Task: estimate the PBEsol on rescaled r2SCAN geometries result for a freestanding 0.72 nm (100) film of nickel monoaluminide (NiAl) (space group #221) (conduction along [010] at 300 K, ordered array of 6.1 nitrogen adatoms per nm² on the upper face of 5 atomic layers ending in aluminum on both sides) (remark: not checked against measurements).
Answer: Sharvin conductance per unit width with EF shifted by -0.2 eV 7.87 G₀/nm, Sharvin conductance per unit width with EF shifted by -0.1 eV 7.50 G₀/nm, Sharvin conductance per unit width with EF shifted by +0.1 eV 7.77 G₀/nm and Sharvin conductance per unit width with EF shifted by +0.2 eV 7.63 G₀/nm

Task: estimate the LAK on r2SCAN geometries result for a Zn atom (bonded to 4 O at 1.96 to 2.01 Å) in InGaZnO4 (amorphous, quench rate = 270 K/ps) (pristine, quenched model 6) (remark: such values missed their lab check; a learned potential made the glass).
Answer: ⁶⁷Zn C_Q 24.9 MHz